{"formula": "Cr2N", "sg": "P21/c", "xc": "r²SCAN, with independent particles", "film's extinction coefficient k at 365 nm": 2.76, "film's refractive index n at 365 nm": 2.73}
{"formula": "MnRhO4", "sg": "P21/c", "xc": "r²SCAN+U, with independent particles", "film's extinction coefficient k at 365 nm": 1.40, "film's refractive index n at 365 nm": 2.89}
{"formula": "CuAlGe₂P₄", "sg": "I4̄, No. 82", "xc": "r²SCAN with the gap of HSE06, with independent particles", "film's extinction coefficient k at 365 nm": 1.60, "film's refractive index n at 365 nm": 3.83}
{"formula": "half-Heusler ZrCoSb", "xc": "r²SCAN with the gap of HSE06, with independent particles", "film's extinction coefficient k at 365 nm": 3.16, "film's refractive index n at 365 nm": 4.90}
{"formula": "zirconium titanate (ZrTiO₄)", "sg": "P2/c, No. 13", "xc": "r²SCAN with the gap of HSE06, with independent particles", "film's extinction coefficient k at 365 nm": 0.00, "film's refractive index n at 365 nm": 2.42}
{"formula": "Hf₂ON₂", "sg": "P3̄c1, No. 165", "xc": "r²SCAN with the gap of HSE06, with independent particles", "film's extinction coefficient k at 365 nm": 0.00, "film's refractive index n at 365 nm": 2.95}
{"formula": "Y₃Zn₂Al₂Ge₄As", "sg": "P2/m, No. 10", "xc": "r²SCAN, with independent particles", "film's extinction coefficient k at 365 nm": 2.66, "film's refractive index n at 365 nm": 3.34}
{"formula": "Re₃CO", "sg": "P3̄m1, No. 164", "xc": "r²SCAN, with independent particles", "film's extinction coefficient k at 365 nm": 2.04, "film's refractive index n at 365 nm": 3.75}